PBEsol ΔSCF on r2SCAN+rVV10 geometries predicts that a C atom (in C8H13Pt; bonded to 3 C and Pt) of the adsorbed product of the step Pt(MeCp)Me3 → Pt(MeCp)Me2* + Me* on Ru(0001)-p(2×2)-O (θ = 1/4, hcp sites) (areal coverage of 0.99 per square nanometer) (remark: not checked against measurements; the product may have lower forms) has a core-level C 1s binding-energy shift (relative to C bonded to 3 C and Pt in gaseous Pt(MeCp)Me3, after adding the adsorbate-free surface's work function) of -0.45 eV.